Relaxed structures from a DFT study of Si on Hf's site next to interstitial Cu in HfO2 (P21/c)

They can include metastable forms, forms that only their symmetry keeps from distorting, and reference structures, such as a clean host or a free molecule. Many lattices were held, and may come from another functional. Learned potentials proposed many of the starting structures, and made any amorphous part.

A supercell with the defect (1 Cu, 31 Hf, 64 O and 1 Si atoms, net moment 1 μB), relaxed in r2SCAN:
97
Lattice="1.7293 0 -10.4475 9.3624 0 5.2101 -5.1136 -10.3633 0.0068" pbc="T T T"
O -1.334 -8.591 -9.611
Hf 0.403 -2.378 -9.349
Hf -2.48 -10.132 -8.899
O 4.416 -0.772 -8.721
O -0.766 -6.011 -8.645
O 1.044 -3.836 -7.933
O 0.834 -8.858 -7.768
O 1.567 -6.463 -7.727
O 1.554 -1.337 -7.727
O -1.805 -9.561 -6.982
O 3.372 -4.308 -7.028
Hf -0.048 -5.391 -6.751
Hf 5.088 -5.403 -6.759
Hf 5.086 -0.224 -6.704
Hf 2.142 -7.957 -6.301
Hf 2.185 -2.811 -6.31
Hf 7.296 -2.821 -6.317
O -1.189 -6.934 -6.043
O 3.896 -6.894 -6.036
O 3.89 -1.732 -6.032
O 0.626 -9.124 -5.282
O 5.752 -9.111 -5.325
O 0.599 -3.924 -5.322
O 5.728 -3.925 -5.34
O 1.112 -6.444 -5.12
O 6.212 -6.431 -5.125
O 1.107 -1.26 -5.112
O 6.222 -1.258 -5.101
O 2.962 -8.681 -4.478
O -2.193 -8.628 -4.395
O 2.921 -3.469 -4.412
O 8.037 -3.439 -4.4
Hf 4.651 -7.554 -4.156
Hf -0.444 -2.396 -4.158
Hf -0.462 -7.569 -4.135
Hf 4.655 -2.38 -4.148
Hf 1.761 -10.156 -3.702
Hf -3.368 -10.14 -3.698
Hf 1.757 -4.973 -3.695
Hf 6.859 -4.956 -3.698
O 3.463 -6.076 -3.419
O -1.611 -6.033 -3.43
O 3.469 -0.865 -3.445
O 8.611 -0.864 -3.429
O 0.205 -9.04 -2.752
O 5.291 -9.02 -2.732
O 0.19 -3.853 -2.73
O 5.282 -3.846 -2.727
O 5.801 -1.337 -2.55
O 0.678 -6.533 -2.504
O 5.793 -6.52 -2.517
O 0.673 -1.352 -2.488
O -2.653 -9.515 -1.798
O 2.506 -9.487 -1.81
O 2.492 -4.344 -1.801
O 7.586 -4.336 -1.786
Hf 4.208 -0.233 -1.566
Hf -0.887 -5.391 -1.521
Hf 4.224 -5.421 -1.533
Hf 9.34 -0.214 -1.542
Hf 1.294 -7.999 -1.11
Hf 6.443 -8 -1.105
Hf 1.33 -2.832 -1.087
Hf 6.409 -2.777 -1.097
O 3.048 -6.907 -0.79
O -2.106 -6.838 -0.796
O 2.98 -1.727 -0.835
O 8.163 -1.729 -0.826
O -0.395 -8.952 -0.298
O 4.872 -9.106 -0.114
O 4.865 -3.975 -0.112
O -0.263 -3.922 -0.1
O 5.253 -1.368 -0.034
O 0.265 -6.422 0.108
O 5.393 -6.445 0.094
O 0.261 -1.26 0.134
O 2.135 -8.649 0.799
O 2.05 -3.454 0.819
O 7.158 -3.394 0.828
Hf -1.319 -7.516 1.097
Hf 3.864 -7.509 1.083
Hf 3.798 -2.444 1.068
Cu -0.463 -10.25 1.285
Hf 0.888 -4.97 1.535
Hf 6.028 -4.959 1.514
Si 1.622 -9.899 1.721
O 2.617 -6.063 1.801
O 7.861 -0.726 1.762
O 4.436 -9.014 2.502
O 4.441 -3.929 2.477
O 4.954 -6.519 2.706
O 4.755 -1.494 2.803
O 1.744 -9.404 3.317
O 6.77 -4.294 3.401
Hf 8.582 -0.237 3.769
Hf 5.594 -7.973 4.137
O 7.296 -1.683 4.386

A supercell with the defect (1 Cu, 31 Hf, 64 O and 1 Si atoms, net moment 1 μB), relaxed in HSE06:
97
Lattice="1.7293 0 -10.4475 9.3624 0 5.2101 -5.1136 -10.3633 0.0068" pbc="T T T"
O -1.324 -8.605 -9.626
Hf 0.398 -2.378 -9.35
Hf -2.476 -10.131 -8.899
O 4.404 -0.789 -8.705
O -0.776 -6.023 -8.631
O 1.054 -3.835 -7.939
O 0.847 -8.857 -7.772
O 1.556 -6.457 -7.722
O 1.544 -1.333 -7.72
O -1.797 -9.545 -6.998
O 3.382 -4.291 -7.045
Hf -0.054 -5.39 -6.753
Hf 5.084 -5.404 -6.76
Hf 5.08 -0.225 -6.705
Hf 2.142 -7.955 -6.3
Hf 2.189 -2.81 -6.311
Hf 7.298 -2.82 -6.318
O -1.199 -6.918 -6.027
O 3.884 -6.878 -6.02
O 3.879 -1.716 -6.014
O 0.634 -9.123 -5.288
O 5.764 -9.109 -5.333
O 0.608 -3.921 -5.329
O 5.738 -3.923 -5.347
O 1.103 -6.448 -5.115
O 6.201 -6.433 -5.12
O 1.098 -1.262 -5.106
O 6.211 -1.259 -5.095
O 2.97 -8.695 -4.495
O -2.185 -8.641 -4.41
O 2.931 -3.485 -4.43
O 8.046 -3.454 -4.417
Hf 4.645 -7.554 -4.158
Hf -0.444 -2.398 -4.161
Hf -0.467 -7.569 -4.134
Hf 4.651 -2.379 -4.148
Hf 1.763 -10.154 -3.702
Hf -3.364 -10.139 -3.698
Hf 1.763 -4.973 -3.696
Hf 6.862 -4.956 -3.699
O 3.454 -6.091 -3.404
O -1.62 -6.046 -3.414
O 3.459 -0.88 -3.427
O 8.6 -0.878 -3.413
O 0.213 -9.041 -2.758
O 5.299 -9.021 -2.739
O 0.2 -3.857 -2.737
O 5.292 -3.846 -2.734
O 0.667 -6.532 -2.497
O 5.782 -6.518 -2.511
O 0.667 -1.353 -2.48
O 5.791 -1.334 -2.544
O -2.643 -9.5 -1.816
O 2.513 -9.471 -1.827
O 2.502 -4.33 -1.819
O 7.594 -4.322 -1.804
Hf 4.202 -0.235 -1.567
Hf -0.893 -5.39 -1.521
Hf 4.219 -5.423 -1.533
Hf 9.334 -0.213 -1.543
Hf 1.294 -7.999 -1.111
Hf 6.445 -7.999 -1.105
Hf 1.334 -2.834 -1.088
Hf 6.41 -2.776 -1.096
O 3.039 -6.892 -0.774
O -2.114 -6.823 -0.782
O 2.965 -1.71 -0.818
O 8.154 -1.715 -0.812
O -0.388 -8.948 -0.305
O 4.882 -9.105 -0.122
O 4.876 -3.977 -0.118
O -0.254 -3.92 -0.107
O 5.238 -1.38 -0.035
O 0.254 -6.423 0.115
O 5.385 -6.448 0.1
O 0.249 -1.261 0.14
O 2.151 -8.663 0.785
O 2.062 -3.476 0.798
O 7.169 -3.408 0.812
Hf -1.323 -7.515 1.097
Hf 3.862 -7.507 1.083
Hf 3.79 -2.447 1.067
Cu -0.453 -10.254 1.284
Hf 0.89 -4.971 1.536
Hf 6.032 -4.958 1.514
Si 1.637 -9.897 1.723
O 2.608 -6.077 1.817
O 7.861 -0.734 1.777
O 4.448 -9.016 2.494
O 4.449 -3.935 2.469
O 4.944 -6.518 2.711
O 4.737 -1.501 2.813
O 1.759 -9.389 3.308
O 6.778 -4.279 3.385
Hf 8.582 -0.239 3.772
Hf 5.6 -7.973 4.136
O 7.288 -1.672 4.4

A supercell with the defect (1 Cu, 31 Hf, 64 O and 1 Si atoms, net moment 1 μB), relaxed in PBEsol:
97
Lattice="1.7293 0 -10.4475 9.3624 0 5.2101 -5.1136 -10.3633 0.0068" pbc="T T T"
O -1.333 -8.59 -9.611
Hf 0.407 -2.373 -9.349
Hf -2.484 -10.126 -8.901
O 4.418 -0.768 -8.721
O -0.768 -6.01 -8.644
O 1.046 -3.834 -7.931
O 0.838 -8.854 -7.764
O 1.568 -6.461 -7.729
O 1.556 -1.336 -7.729
O -1.8 -9.56 -6.985
O 3.376 -4.307 -7.029
Hf -0.044 -5.396 -6.751
Hf 5.092 -5.408 -6.759
Hf 5.092 -0.228 -6.703
Hf 2.142 -7.958 -6.298
Hf 2.185 -2.815 -6.311
Hf 7.297 -2.828 -6.316
O -1.191 -6.933 -6.04
O 3.896 -6.893 -6.034
O 3.889 -1.73 -6.031
O 0.627 -9.124 -5.28
O 5.751 -9.11 -5.323
O 0.602 -3.925 -5.321
O 5.73 -3.925 -5.338
O 1.112 -6.442 -5.121
O 6.213 -6.429 -5.125
O 1.108 -1.259 -5.114
O 6.223 -1.257 -5.103
O 2.963 -8.676 -4.474
O -2.191 -8.629 -4.397
O 2.925 -3.468 -4.413
O 8.04 -3.439 -4.4
Hf 4.654 -7.547 -4.154
Hf -0.441 -2.394 -4.158
Hf -0.459 -7.565 -4.134
Hf 4.658 -2.374 -4.148
Hf 1.761 -10.15 -3.702
Hf -3.371 -10.137 -3.698
Hf 1.756 -4.967 -3.695
Hf 6.857 -4.951 -3.699
O 3.463 -6.073 -3.417
O -1.614 -6.036 -3.425
O 3.466 -0.866 -3.443
O 8.611 -0.862 -3.428
O 0.206 -9.039 -2.751
O 5.292 -9.019 -2.729
O 0.191 -3.853 -2.727
O 5.283 -3.845 -2.725
O 5.801 -1.338 -2.552
O 0.678 -6.533 -2.507
O 5.793 -6.521 -2.517
O 0.672 -1.354 -2.49
O -2.653 -9.517 -1.799
O 2.508 -9.489 -1.811
O 2.495 -4.344 -1.801
O 7.589 -4.337 -1.789
Hf 4.211 -0.237 -1.566
Hf -0.883 -5.396 -1.52
Hf 4.226 -5.427 -1.53
Hf 9.343 -0.219 -1.541
Hf 1.293 -8.004 -1.112
Hf 6.441 -8.005 -1.104
Hf 1.33 -2.835 -1.086
Hf 6.409 -2.783 -1.099
O 3.045 -6.909 -0.788
O -2.108 -6.838 -0.795
O 2.983 -1.726 -0.831
O 8.164 -1.731 -0.826
O -0.398 -8.951 -0.302
O 4.871 -9.107 -0.111
O 4.867 -3.973 -0.11
O -0.26 -3.922 -0.098
O 5.266 -1.362 -0.032
O 0.265 -6.421 0.106
O 5.39 -6.445 0.094
O 0.264 -1.259 0.133
O 2.125 -8.65 0.796
O 2.055 -3.451 0.819
O 7.164 -3.4 0.823
Hf -1.315 -7.509 1.098
Hf 3.861 -7.51 1.085
Hf 3.806 -2.438 1.067
Cu -0.514 -10.238 1.269
Hf 0.887 -4.963 1.534
Hf 6.026 -4.956 1.514
Si 1.592 -9.91 1.72
O 2.616 -6.062 1.802
O 7.851 -0.737 1.766
O 4.432 -9.015 2.504
O 4.444 -3.927 2.48
O 4.953 -6.521 2.706
O 4.76 -1.494 2.801
O 1.734 -9.412 3.326
O 6.773 -4.295 3.4
Hf 8.581 -0.24 3.767
Hf 5.592 -7.979 4.137
O 7.297 -1.687 4.39

A supercell with the defect (1 Cu, 31 Hf, 64 O and 1 Si atoms, net moment 1 μB), relaxed in RPBE:
97
Lattice="1.7293 0 -10.4475 9.3624 0 5.2101 -5.1136 -10.3633 0.0068" pbc="T T T"
O -1.354 -8.565 -9.579
Hf 0.408 -2.378 -9.349
Hf -2.489 -10.132 -8.896
O -0.745 -5.977 -8.676
O 4.415 -0.768 -8.736
O 1.031 -3.833 -7.921
O 0.804 -8.837 -7.746
O 1.587 -6.466 -7.736
O 1.569 -1.343 -7.735
O 3.353 -4.34 -6.993
O -1.824 -9.595 -6.947
Hf -0.042 -5.393 -6.75
Hf 5.094 -5.405 -6.759
Hf 5.094 -0.227 -6.702
Hf 2.141 -7.956 -6.298
Hf 2.182 -2.812 -6.307
Hf 7.295 -2.819 -6.317
O -1.168 -6.966 -6.072
O 3.922 -6.93 -6.071
O 3.913 -1.766 -6.061
O 0.614 -9.131 -5.271
O 5.732 -9.115 -5.315
O 0.586 -3.931 -5.311
O 5.716 -3.929 -5.331
O 1.127 -6.438 -5.127
O 6.228 -6.427 -5.132
O 1.121 -1.257 -5.119
O 6.24 -1.256 -5.112
O -2.216 -8.592 -4.358
O 2.943 -8.647 -4.443
O 2.9 -3.434 -4.375
O 8.016 -3.407 -4.366
Hf 4.657 -7.552 -4.155
Hf -0.446 -2.397 -4.157
Hf -0.458 -7.569 -4.135
Hf 4.659 -2.381 -4.149
Hf 1.763 -10.156 -3.7
Hf -3.372 -10.141 -3.695
Hf 1.753 -4.971 -3.691
Hf 6.856 -4.956 -3.697
O -1.586 -5.997 -3.462
O 3.485 -6.041 -3.451
O 3.491 -0.831 -3.478
O 8.638 -0.828 -3.462
O 0.196 -9.039 -2.746
O 5.277 -9.016 -2.72
O 0.177 -3.846 -2.717
O 5.268 -3.845 -2.718
O 5.819 -1.346 -2.562
O 0.693 -6.538 -2.514
O 5.808 -6.526 -2.524
O 0.68 -1.353 -2.501
O -2.676 -9.552 -1.764
O 2.486 -9.525 -1.775
O 2.47 -4.378 -1.764
O 7.565 -4.375 -1.751
Hf 4.219 -0.232 -1.57
Hf -0.879 -5.391 -1.521
Hf 4.228 -5.422 -1.532
Hf 9.346 -0.216 -1.54
Hf 1.296 -8.002 -1.11
Hf 6.442 -8.001 -1.102
Hf 1.33 -2.829 -1.083
Hf 6.412 -2.78 -1.1
O 3.014 -1.761 -0.868
O 8.191 -1.769 -0.863
O -2.092 -6.861 -0.825
O 3.069 -6.943 -0.821
O -0.412 -8.944 -0.305
O 4.856 -9.111 -0.103
O 4.853 -3.976 -0.104
O -0.274 -3.924 -0.089
O 5.294 -1.35 -0.037
O 0.283 -6.416 0.098
O 5.405 -6.441 0.087
O 0.279 -1.257 0.124
O 2.095 -8.62 0.833
O 2.037 -3.416 0.852
O 7.137 -3.364 0.859
Hf -1.312 -7.508 1.097
Hf 3.864 -7.515 1.083
Hf 3.816 -2.438 1.066
Cu -0.526 -10.223 1.267
Hf 0.89 -4.963 1.534
Hf 6.027 -4.959 1.516
Si 1.579 -9.908 1.724
O 7.85 -0.718 1.732
O 2.639 -6.03 1.767
O 4.415 -9.011 2.513
O 4.431 -3.917 2.489
O 4.971 -6.522 2.698
O 4.793 -1.475 2.786
O 1.704 -9.448 3.344
O 6.755 -4.32 3.431
Hf 8.578 -0.238 3.762
Hf 5.59 -7.978 4.14
O 7.313 -1.711 4.362
